## adsorbed GeH<sub>4</sub> on bare W(110), coverage 0.88 per nm², reacted: split into GeH (on W) and 3 × H (on W), 3 Ge-H bonds opened
rev-vdW-DF2 results
closest bonding distance of adsorbate Ge to surface W: 2.52 Å